{"formula": "clean α-Al₂O₃(0001) surface", "case": "Si atom (bonded to 3 O of the surface) of reacted SiF2 (split into Si (on O) and 2 × F (on Al)), surface coverage 0.73 nm⁻²", "xc": "PBEsol ΔSCF on r²SCAN+rVV10 geometries", "remark": "not checked against measurements; other products may be lower", "ΔBE(Si 2p3/2) vs. gas-phase SiF₂ (reference Si bonded to 2 F) [eV]": -3.70}